Simulation summary

## Hf10MoGe5 (space group Pm), pair in the middle configuration
r2SCAN meta-GGA results
shortest Mo···Mo pair distance d_min: 4.146 angstrom